Computed values

compound	space group	functional	result
Ba2Nb2O7	Imma	r²SCAN+rVV10	theoretical density 5.86 g/cm^3; decomposition energy ΔE_d (compound minus competing phases) 80 meV atom⁻¹; E_coh 6.59 eV per atom
Hf4Ru7As6	Im-3m	r²SCAN	theoretical density 11.68 g/cm^3; decomposition energy ΔE_d (compound minus competing phases) -27 meV atom⁻¹; E_coh 5.81 eV per atom; density of states at the Fermi level 0.47 per eV per atom
YbV31C31H	C2/m	r²SCAN	theoretical density 6.10 g/cm^3; E_coh 6.54 eV per atom; density of states at the Fermi level 0.529 per eV per atom
MnFe3N4	P-43m	r²SCAN	theoretical density 5.32 g/cm^3; decomposition energy ΔE_d (compound minus competing phases) 43 meV atom⁻¹; E_coh 4.76 eV per atom; density of states at the Fermi level 0.32 per eV per atom
Th5Sn2As4N4	R-3m	r²SCAN+rVV10	theoretical density 8.74 g/cm^3; decomposition energy ΔE_d (compound minus competing phases) -39 meV atom⁻¹; E_coh 6.19 eV per atom; density of states at the Fermi level 0.11 per eV per atom
In3AlS6	I41/amd	r²SCAN+rVV10	theoretical density 4.16 g/cm^3; E_coh 3.89 eV per atom
Ga2GeTe4	R-3m	r²SCAN+rVV10	theoretical density 5.55 g/cm^3; decomposition energy ΔE_d (compound minus competing phases) 57 meV atom⁻¹; E_coh 3.11 eV per atom; density of states at the Fermi level 0.03 per eV per atom
CdPdSn2O7	Cmcm	r²SCAN+rVV10	theoretical density 7.50 g/cm^3; decomposition energy ΔE_d (compound minus competing phases) 43 meV atom⁻¹; E_coh 4.40 eV per atom